{"compound": "NaCaSb", "space_group": "#194", "method": "DFT (r2SCAN)", "net spin moment [Bohr magnetons per atom]": 0.00}
{"compound": "AgI2O5F", "space_group": "#7", "method": "DFT (r2SCAN)", "net spin moment [Bohr magnetons per atom]": 0.00}
{"compound": "Nb2RuH2", "space_group": "#139", "method": "DFT (PBE)", "net spin moment [Bohr magnetons per atom]": 0.00}
{"compound": "orthorhombic lanthanum tantalate", "method": "DFT (r2SCAN)", "net spin moment [Bohr magnetons per atom]": 0.00}
{"compound": "PbBi", "space_group": "#38", "method": "DFT (r2SCAN)", "net spin moment [Bohr magnetons per atom]": 0.00}
{"compound": "titanium aluminide (TiAl)", "space_group": "#63", "method": "DFT (r2SCAN)", "net spin moment [Bohr magnetons per atom]": 0.00}
{"compound": "silver sulfide (Ag2S)", "space_group": "#63", "method": "DFT (r2SCAN)", "net spin moment [Bohr magnetons per atom]": 0.00}
{"compound": "TiV2C", "space_group": "#139", "method": "DFT (PBE)", "net spin moment [Bohr magnetons per atom]": 0.00}
{"compound": "AuSiP", "space_group": "P63mc", "method": "optB86b-vdW", "net spin moment [Bohr magnetons per atom]": 0.00}
{"compound": "NbMoTe4", "space_group": "#6", "method": "rev-vdW-DF2", "net spin moment [Bohr magnetons per atom]": 0.00}
{"compound": "Mo2H", "space_group": "P-31m", "method": "DFT (PBEsol)", "net spin moment [Bohr magnetons per atom]": 0.00}
{"compound": "AgTe3", "space_group": "Im-3m", "method": "r²SCAN+rVV10", "net spin moment [Bohr magnetons per atom]": 0.00}
{"compound": "CaAlGe", "space_group": "#187", "method": "r²SCAN+rVV10", "net spin moment [Bohr magnetons per atom]": 0.00}
{"compound": "Si2H2BrCl", "space_group": "#6", "method": "optB86b-vdW", "net spin moment [Bohr magnetons per atom]": 0.00}
{"compound": "Ca4Ga2As2S3", "space_group": "#166", "method": "DFT (PBEsol)", "net spin moment [Bohr magnetons per atom]": 0.00}
{"compound": "Sc2Zr2OsPt3", "space_group": "#224", "method": "DFT (r2SCAN)", "net spin moment [Bohr magnetons per atom]": 0.00}
{"compound": "Th2MgSi2", "space_group": "#127", "method": "DFT (PBEsol)", "net spin moment [Bohr magnetons per atom]": 0.00}
{"compound": "magnesium boron nitride (Mg3BN3)", "space_group": "#123", "method": "r²SCAN+rVV10", "net spin moment [Bohr magnetons per atom]": 0.00}
{"compound": "SrCa2I6", "space_group": "#149", "method": "r²SCAN+rVV10", "net spin moment [Bohr magnetons per atom]": 0.00}
{"compound": "Cs2HfF6", "space_group": "Amm2", "method": "DFT (r2SCAN)", "net spin moment [Bohr magnetons per atom]": 0.00}
{"compound": "MgHfCr4Ga2", "space_group": "#123", "method": "r²SCAN+rVV10", "net spin moment [Bohr magnetons per atom]": 0.00}
{"compound": "LaTh2", "space_group": "#164", "method": "DFT (r2SCAN)", "net spin moment [Bohr magnetons per atom]": 0.00}
{"compound": "Na9Ga25N25", "space_group": "#156", "method": "DFT (r2SCAN)", "remark": "the magnetic order is undecided", "net spin moment [Bohr magnetons per atom]": 0.01}
{"compound": "BaAlSiH", "space_group": "#164", "method": "r²SCAN+D3", "net spin moment [Bohr magnetons per atom]": 0.00}